We ran r²SCAN+rVV10 on antifluorite potassium sulfide and found that its first moment of the normalized potassium partial phonon density of states is 116 1/cm and its first moment of the normalized sulfur partial phonon density of states is 160 1/cm.